{"formula": "C10H9N3O4", "sg": "P-1", "xc": "r2SCAN with spin–orbit coupling", "SOC-induced valence-band spin splitting [meV]": 0.00, "linear spin-splitting coefficient for holes [eV Å]": 0.00, "conduction band spin-splitting energy [meV]": 0.00, "spin-splitting parameter α of the conduction band [eV Å]": 0.00}
{"formula": "CLa2N2O4Si", "sg": "P-1", "xc": "r2SCAN with spin–orbit coupling", "SOC-induced valence-band spin splitting [meV]": 0.00, "linear spin-splitting coefficient for holes [eV Å]": 0.00, "conduction band spin-splitting energy [meV]": 0.00, "spin-splitting parameter α of the conduction band [eV Å]": 0.00}
{"formula": "Li2ZnSiO4", "sg": "P21/c", "xc": "r2SCAN with spin–orbit coupling", "SOC-induced valence-band spin splitting [meV]": 0.00, "linear spin-splitting coefficient for holes [eV Å]": 0.00, "conduction band spin-splitting energy [meV]": 0.00, "spin-splitting parameter α of the conduction band [eV Å]": 0.00}
{"formula": "AgAsOS", "sg": "P2_1", "xc": "r2SCAN with spin–orbit coupling", "SOC-induced valence-band spin splitting [meV]": 7, "conduction band spin-splitting energy [meV]": 7, "spin-splitting parameter α of the conduction band [eV Å]": 0.13}